First-principles data

formula	symmetry	system	theory	remark	result
InAlP2	P-4m2	substitutional Pd on the In site	DD-RSH-CAM	-	zero-phonon line for electron capture in charge state 0 1.48 eV; Franck–Condon relaxation energy on electron trapping by the 0 charge state 0.19 eV; mean phonon energy ħω for electron capture at q = 0 36 meV; Huang–Rhys factor S (lower bound, electron capture, q = 0) 5.4; classical barrier for electron capture by multiphonon emission at a center of charge 0 2.11 eV; luminescence band maximum for radiative capture of an electron by the defect with charge 0 1.28 eV
ceria (CeO2)	Fm-3m	substitutional Cu on the Ce site	r²SCAN with HSE06 band edges	this method missed its lab check on levels	zero-phonon line for electron capture in charge state +2 1.98 eV; Franck–Condon relaxation energy on electron trapping by the +2 charge state 0.61 eV; mean phonon energy ħω for electron capture at q = +2 59 meV; Huang–Rhys factor S (lower bound, electron capture, q = +2) 10.4; classical barrier for electron capture by multiphonon emission at a center of charge +2 0.76 eV; luminescence band width at 300 K for capture of an electron by the defect with charge +2 0.50 eV
Al8SbAs7	F-43m	H on As's site, an ordered alloy, on the 24g site with 4 Al neighbours at a mean 2.47 Å	r²SCAN with HSE06 band edges	-	zero-phonon line for electron capture in charge state +2 0.85 eV; Franck–Condon relaxation energy on electron trapping by the +2 charge state 0.36 eV; mean phonon energy ħω for electron capture at q = +2 26 meV; Huang–Rhys factor S (lower bound, electron capture, q = +2) 13.8; classical barrier for electron capture by multiphonon emission at a center of charge +2 0.17 eV; luminescence band width at 300 K for capture of an electron by the defect with charge +2 0.33 eV
Al4Sb3As	P-43m	substitutional Mn on the Al site, ordered alloy	DFT-HSE06	not converged with the cell's size; this method missed its lab check on levels	zero-phonon line for electron capture in charge state 0 1.27 eV; Franck–Condon relaxation energy on electron trapping by the 0 charge state 0.15 eV; mean phonon energy ħω for electron capture at q = 0 28 meV; Huang–Rhys factor S (lower bound, electron capture, q = 0) 5.3; classical barrier for electron capture by multiphonon emission at a center of charge 0 2.06 eV; luminescence band maximum for radiative capture of an electron by the defect with charge 0 1.12 eV
ZrSiO4	I41/amd	Ti on Si's site	DFT-HSE06	this method missed its lab check on levels	ZPL position for hole capture by a center of charge -1 5.40 eV; lattice reorganization energy λ (h⁺ capture, initial q = -1) 1.14 eV; mean phonon energy Eph for capture of a hole by the -1 charge state 92 meV; Huang–Rhys factor (lower bound) for hole capture in the -1 charge state 12.4; classical energy barrier for hole capture by multiphonon emission at charge -1 3.98 eV; PL band maximum ħω_max for radiative capture of a VBM hole in charge state -1 4.26 eV
MgZn7Se8	F-43m	substitutional C on the Se site, ordered alloy, 16e site, first shell of 3 Zn and 1 Mg atoms, mean neighbour distance 2.47 Å	DFT-HSE06	-	ZPL position for hole capture by a center of charge -2 1.84 eV; lattice reorganization energy λ (h⁺ capture, initial q = -2) 0.48 eV; mean phonon energy Eph for capture of a hole by the -2 charge state 38 meV; Huang–Rhys factor (lower bound) for hole capture in the -2 charge state 12.5; classical energy barrier for hole capture by multiphonon emission at charge -2 0.98 eV; PL band maximum ħω_max for radiative capture of a VBM hole in charge state -2 1.36 eV
zinc-blende ZnS	F-43m	P on Zn's site	DFT-HSE06	-	ZPL position for hole capture by a center of charge 0 1.91 eV; lattice reorganization energy λ (h⁺ capture, initial q = 0) 1.03 eV; mean phonon energy Eph for capture of a hole by the 0 charge state 17 meV; Huang–Rhys factor (lower bound) for hole capture in the 0 charge state 59.2; classical energy barrier for hole capture by multiphonon emission at charge 0 0.19 eV; PL band maximum ħω_max for radiative capture of a VBM hole in charge state 0 0.88 eV
MgAl2O4 spinel	-	substitutional Cd on the Al site	DFT-HSE06	a lower state may be missing; not checked against measurements	zero-phonon line for electron capture in charge state 0 5.60 eV; Franck–Condon relaxation energy on electron trapping by the 0 charge state 0.93 eV; mean phonon energy ħω for electron capture at q = 0 78 meV; Huang–Rhys factor S (lower bound, electron capture, q = 0) 11.9; classical barrier for electron capture by multiphonon emission at a center of charge 0 5.87 eV; luminescence band maximum for radiative capture of an electron by the defect with charge 0 4.67 eV
MgZn3Se4	P-43m	substitutional Cr on the Mg site, ordered alloy	DFT-HSE06	this method missed its lab check on levels	zero-phonon line for electron capture in charge state +1 2.03 eV; Franck–Condon relaxation energy on electron trapping by the +1 charge state 0.39 eV; mean phonon energy ħω for electron capture at q = +1 24 meV; Huang–Rhys factor S (lower bound, electron capture, q = +1) 16.3; classical barrier for electron capture by multiphonon emission at a center of charge +1 1.72 eV; luminescence band maximum for radiative capture of an electron by the defect with charge +1 1.64 eV